Calculated properties

Within r2SCAN meta-GGA, Zr2CSe in R3m is found to have a volume-normalised absorption cross-section of a small spherical particle in water over 400–700 nm of 14 μm²/μm³ and a volume-normalised absorption cross-section of a small spherical particle in water over 700–1350 nm of 6.0 μm²/μm³.

Mg5Rh4In in P4/mmm was studied in r2SCAN meta-GGA, where its volume-normalised absorption cross-section of a small spherical particle in water over 400–700 nm equals 21 μm²/μm³ and its volume-normalised absorption cross-section of a small spherical particle in water over 700–1350 nm equals 4.4 μm²/μm³.

the hafnium cobalt silicide HfCo3Si2 in P6/mmm was studied in r2SCAN meta-GGA, where its volume-normalised absorption cross-section of a small spherical particle in water over 400–700 nm equals 15 μm²/μm³ and its volume-normalised absorption cross-section of a small spherical particle in water over 700–1350 nm equals 5.6 μm²/μm³.

Within r2SCAN meta-GGA, Sc2RuZn3 intermetallic in P63/mmc is found to have a volume-normalised absorption cross-section of a small spherical particle in water over 400–700 nm of 15 μm²/μm³ and a volume-normalised absorption cross-section of a small spherical particle in water over 700–1350 nm of 5.7 μm²/μm³.

Within r2SCAN meta-GGA, the calcium nickel ruthenium germanide CaNiRuGe2 in I-4m2 is found to have a volume-normalised absorption cross-section of a small spherical particle in water over 400–700 nm of 16 μm²/μm³ and a volume-normalised absorption cross-section of a small spherical particle in water over 700–1350 nm of 6.9 μm²/μm³.

Within r²SCAN+rVV10, PdSn6Bi2 intermetallic in P-62m is found to have a volume-normalised absorption cross-section of a small spherical particle in water over 400–700 nm of 7.9 μm²/μm³ and a volume-normalised absorption cross-section of a small spherical particle in water over 700–1350 nm of 2.1 μm²/μm³.

Ba2Ag4GeBi3 in P-4m2 was studied in r²SCAN+rVV10, where its volume-normalised absorption cross-section of a small spherical particle in water over 400–700 nm equals 16 μm²/μm³ and its volume-normalised absorption cross-section of a small spherical particle in water over 700–1350 nm equals 11 μm²/μm³.

AgAu3Si in Amm2 was studied in r2SCAN meta-GGA, where its volume-normalised absorption cross-section of a small spherical particle in water over 400–700 nm equals 19 μm²/μm³ and its volume-normalised absorption cross-section of a small spherical particle in water over 700–1350 nm equals 3.6 μm²/μm³.

Within r2SCAN meta-GGA, ScZrAg2 intermetallic in P4mm is found to have a volume-normalised absorption cross-section of a small spherical particle in water over 400–700 nm of 16 μm²/μm³ and a volume-normalised absorption cross-section of a small spherical particle in water over 700–1350 nm of 4.9 μm²/μm³.

Within r2SCAN meta-GGA, ZrZnGa intermetallic in P63/mmc is found to have a volume-normalised absorption cross-section of a small spherical particle in water over 400–700 nm of 12 μm²/μm³ and a volume-normalised absorption cross-section of a small spherical particle in water over 700–1350 nm of 4.8 μm²/μm³.

Ba2CuSn3 intermetallic in Fmmm was studied in r2SCAN meta-GGA, where its volume-normalised absorption cross-section of a small spherical particle in water over 400–700 nm equals 14 μm²/μm³ and its volume-normalised absorption cross-section of a small spherical particle in water over 700–1350 nm equals 4.4 μm²/μm³.

Mg2Ni2RhZn5 in P4/mbm was studied in r2SCAN meta-GGA, where its volume-normalised absorption cross-section of a small spherical particle in water over 400–700 nm equals 15 μm²/μm³ and its volume-normalised absorption cross-section of a small spherical particle in water over 700–1350 nm equals 7.1 μm²/μm³.

Y2RhGa intermetallic in P21/m was studied in r2SCAN meta-GGA, where its volume-normalised absorption cross-section of a small spherical particle in water over 400–700 nm equals 21 μm²/μm³ and its volume-normalised absorption cross-section of a small spherical particle in water over 700–1350 nm equals 6.2 μm²/μm³.

Within r2SCAN meta-GGA, SrCa2Pt9 intermetallic in R-3m is found to have a volume-normalised absorption cross-section of a small spherical particle in water over 400–700 nm of 17 μm²/μm³ and a volume-normalised absorption cross-section of a small spherical particle in water over 700–1350 nm of 4.0 μm²/μm³.

NaAu2 intermetallic in Fd-3m was studied in r2SCAN meta-GGA, where its volume-normalised absorption cross-section of a small spherical particle in water over 400–700 nm equals 29 μm²/μm³ and its volume-normalised absorption cross-section of a small spherical particle in water over 700–1350 nm equals 3.7 μm²/μm³.

Within r2SCAN meta-GGA, Pt8In2As in P4/mmm is found to have a volume-normalised absorption cross-section of a small spherical particle in water over 400–700 nm of 12 μm²/μm³ and a volume-normalised absorption cross-section of a small spherical particle in water over 700–1350 nm of 2.5 μm²/μm³.

Within r2SCAN meta-GGA, Y2NiGa2 intermetallic in C2/m is found to have a volume-normalised absorption cross-section of a small spherical particle in water over 400–700 nm of 21 μm²/μm³ and a volume-normalised absorption cross-section of a small spherical particle in water over 700–1350 nm of 6.2 μm²/μm³.

Pd7SbAs2 in I4/mmm was studied in r2SCAN meta-GGA, where its volume-normalised absorption cross-section of a small spherical particle in water over 400–700 nm equals 22 μm²/μm³ and its volume-normalised absorption cross-section of a small spherical particle in water over 700–1350 nm equals 5.8 μm²/μm³.

Sc4GeC2Sb in P-6m2 was studied in r2SCAN meta-GGA, where its volume-normalised absorption cross-section of a small spherical particle in water over 400–700 nm equals 19 μm²/μm³ and its volume-normalised absorption cross-section of a small spherical particle in water over 700–1350 nm equals 5.0 μm²/μm³.

Within r2SCAN meta-GGA, SrZrNbIr2 in I-4m2 is found to have a volume-normalised absorption cross-section of a small spherical particle in water over 400–700 nm of 14 μm²/μm³ and a volume-normalised absorption cross-section of a small spherical particle in water over 700–1350 nm of 7.6 μm²/μm³.

BaRh2Ga9 intermetallic in P6/mmm was studied in r2SCAN meta-GGA, where its volume-normalised absorption cross-section of a small spherical particle in water over 400–700 nm equals 11 μm²/μm³ and its volume-normalised absorption cross-section of a small spherical particle in water over 700–1350 nm equals 2.3 μm²/μm³.

LaCuAgIn intermetallic in F-43m was studied in r2SCAN meta-GGA, where its volume-normalised absorption cross-section of a small spherical particle in water over 400–700 nm equals 24 μm²/μm³ and its volume-normalised absorption cross-section of a small spherical particle in water over 700–1350 nm equals 4.2 μm²/μm³.

Sc3RuSi3 in Pnma was studied in r2SCAN meta-GGA, where its volume-normalised absorption cross-section of a small spherical particle in water over 400–700 nm equals 15 μm²/μm³ and its volume-normalised absorption cross-section of a small spherical particle in water over 700–1350 nm equals 5.8 μm²/μm³.

LaMg2Au2Sn2 intermetallic in R-3m was studied in r2SCAN meta-GGA, where its volume-normalised absorption cross-section of a small spherical particle in water over 400–700 nm equals 11 μm²/μm³ and its volume-normalised absorption cross-section of a small spherical particle in water over 700–1350 nm equals 5.4 μm²/μm³.